B<sub>8</sub>O(01-12) surface (R3m, rhombohedral) by DFT (r2SCAN) (remark: may be polar) → surface energy σ 2.7 J m⁻²
Hg<sub>2</sub>Zr<sub>2</sub>Hf<sub>2</sub>C<sub>3</sub>(0001) surface (R-3m, rhombohedral) by DFT (r2SCAN) → surface energy σ 1.0 J m⁻²
GdSb<sub>8</sub>B<sub>7</sub>F<sub>64</sub>(021) surface (Cm, monoclinic) by r2SCAN+rVV10 (remark: perhaps lowered by a distortion) → surface energy σ 0.1 J m⁻²
Al<sub>2</sub>NiSc(170) surface (Cmcm, orthorhombic), no spin by DFT (r2SCAN) → surface energy σ 1.8 J m⁻²
SnNb<sub>3</sub>Ti<sub>5</sub>O(110) surface (C222<sub>1</sub>, orthorhombic) by DFT-PBEsol → surface energy σ 2.1 J m⁻²
V<sub>2</sub>TiO<sub>7</sub>(100) surface (Pa-3, cubic) by DFT (r2SCAN) → surface energy σ 0.4 J m⁻²
Ir<sub>7</sub>As<sub>5</sub>Te<sub>2</sub>Se<sub>9</sub>(111) surface (P1, triclinic) by r2SCAN+rVV10 (remark: may be polar) → surface energy σ 1.3 J m⁻²
Cs<sub>2</sub>N<sub>3</sub>Br(100) surface (I4/mmm, tetragonal) by r2SCAN+rVV10 → surface energy σ 0.2 J m⁻²
SrLaAlGeO6 (R3), (02-21) surface by DFT (r2SCAN) → surface energy σ 1.3 J m⁻²
Lu<sub>2</sub>Ca<sub>3</sub>Ge<sub>5</sub>(101) surface (Pnma, orthorhombic) by DFT (r2SCAN) → surface energy σ 1.0 J m⁻²
Be<sub>3</sub>HgTe<sub>4</sub>(210) surface (P-43m, cubic) by r2SCAN+rVV10 → surface energy σ 0.5 J m⁻²
alpha-GaLiO<sub>2</sub>(10-14) surface by DFT (r2SCAN) → surface energy σ 0.9 J m⁻²